Simulation summary

## ScInS3 [Cmc21, #36]
r²SCANh results
remark: the crystal is unstable
energy change ΔE on losing sulfur as a solid: 0.608 eV per S atom